Task: estimate the r2SCAN result for Au1 S2 Sc1 Se1 Sn1 (Cmcm, No. 63).
Answer: mean Bader charge (Au) -0.01 e, mean Bader charge (Sc) 1.87 e, mean Bader charge (Sn) 1.09 e, mean Bader charge (Se) -0.99 e and mean Bader charge (S) -0.98 e

Q: What does r2SCAN+rVV10 give for Se4 Sn1 Zr1 (Pmn2₁, No. 31)?
A: The mean Bader charge (Zr) is 2.06 e, the mean Bader charge (Sn) is 1.36 e and the mean Bader charge (Se) is -0.86 e.